At the r2SCAN meta-GGA level, the (Al_Si + Kᵢ) complex in α-quartz SiO₂ in P3₂21, #154 (charge 0, atom: O with 1 Si at 1.58 Å, 1 Al at 1.76 Å and 1 K at 2.38 Å, 1.8 Å from the defect) shows a net Bader charge on O in the ground state of -1.62 e and a change in O Bader charge relative to the perfect crystal of 0.00 e. According to one-shot HSE06 on r2SCAN+rVV10 orbitals and geometries, a freestanding (111)-oriented HfO₂ thin film 6 cation layers thick, cut from the ferroelectric orthorhombic Pca2_1 phase (c as polar axis, positive polar surface functionalized with OH⁻ and negative one with H⁺, areal density 1 per 45 Å² each) (remark: this method missed its lab check; sensitive to the arrangement of H; the k-mesh can miss a band edge) has an IE from the bulk valence band edge (P⁺ face) of 7.81 eV and an ionisation energy I from bulk Ev at the surface with negative bound charge of 7.25 eV. At the rev-vdW-DF2 level, CH2 adsorbed on Mo(110) precovered with 10.7 O per nm² (1.12 nm² cell) (remark: the layer has a lower arrangement that the search missed) shows a shortest C–Mo bond length between adsorbate and surface of 2.19 Å and a max. C-H bond length (adsorbate) of 1.12 Å. At the r2SCAN meta-GGA level, nitrogen interstitial at an a-type edge dislocation threading along [0001] in SiC in P6₃mc, #186 (4H polytype, b = 1/3⟨11-20⟩, line direction [0001], slip plane (11̄00), lowest-energy core found, defect spacing 10.1 Å along the line) shows a shortest interatomic distance from N in the bulk crystal (charge state 0) of 1.38 Å, a Löwdin atomic charge on N in the bulk (q = 0) of -0.73 e, a Hirshfeld magnetic moment of N in the bulk in charge state 0 of 0.10 μB and a defect-induced volume change upon relaxation in the bulk, charge 0 of 11.4 Å³. At the transition-state theory on HSE06-D3(BJ)//r2SCAN+rVV10 level, the reaction O-H* + B(OiPr)3 → O-B(OiPr)2* + iPrOH (first ligand exchange) on hydroxylated α-Al₂O₃ (0001) with a bridging OH density of 15.3 nm⁻² (lateral cell size 1.37 nm²) (remark: r2SCAN+rVV10 missed its lab check on barriers; a higher saddle may lie on the way; a lower path may exist) shows a common logarithm of the rate coefficient in s⁻¹ for reaction from the adsorbed state at T = 100 °C of -4.5, a common logarithm of the rate coefficient in s⁻¹ for reaction from the adsorbed state at T = 200 °C of -0.8, a common logarithm of the rate coefficient in s⁻¹ for reaction from the adsorbed state at T = 300 °C of 1.6 and a common logarithm of the rate coefficient in s⁻¹ for reaction from the adsorbed state at T = 400 °C of 3.3. At the LAK ΔSCF on r2SCAN geometries level, an O atom (of a hydroxyl; neighbours In at 2.16 Å (which has 6 O), In at 2.20 Å (6 O), In at 2.36 Å (6 O); H at 0.975 Å; 0.98 Å from the defect) at interstitial H (charge +1; as a hydroxyl; nearest metals In at 2.5 Å, Zn at 2.6 Å, In at 2.6 Å, Zn at 2.7 Å and Zn at 2.8 Å) in amorphous mixed oxide of indium, gallium and zinc in the atomic proportions 2:1:3 (remark: a learned potential made the glass; without the cell's charged background, about 0.2 eV higher per unit of positive charge) shows an O 1s core-level binding energy shift relative to the O average in the defect-free film of 1.78 eV. At the PBE0-D3(BJ)/SMD//B3LYP-D4 level, the aqueous scission of the silicon–oxygen bond in Si(OH)₂F-OSi(OH)₃ (a molecular model for SiO₂) by H₃PO₄ in the presence of H₃O⁺ (3 additional explicit water molecules, 1 M preassociated etchant, associative pathway) (remark: this method missed its lab check) shows a common logarithm of the transition-state theory (TST) rate per bond per second with 1 molar pre-associated etchant at 25 °C of 2.4. At the transition-state theory on rev-vdW-DF2//r2SCAN+rVV10 level, the reaction GeH3SiH3(g) → GeH2SiH3* + H* (dissociative adsorption) at neighbouring atoms of two dimers in one row (bare Ge and bare Ge) on clean germanium (001) surface with a 2×1 reconstruction (lateral cell area of 2.56 nm²) (remark: r2SCAN+rVV10 missed its lab check on barriers) shows a log10 of the gas-surface reaction rate in s⁻¹ per free site at a reactant gas pressure of 1 Torr and 300 °C of 0.3, a log10 of the gas-surface reaction rate in s⁻¹ per free site at a reactant gas pressure of 1 Torr and 400 °C of 0.4, a log10 of the gas-surface reaction rate in s⁻¹ per free site at a reactant gas pressure of 1 Torr and 500 °C of 0.5, a log10 of the rate coefficient in s⁻¹ for crossing the barrier out of the adsorbed state at 300 °C of 7.4, a log10 of the rate coefficient in s⁻¹ for crossing the barrier out of the adsorbed state at 400 °C of 8.1 and a log10 of the rate coefficient in s⁻¹ for crossing the barrier out of the adsorbed state at 500 °C of 8.6.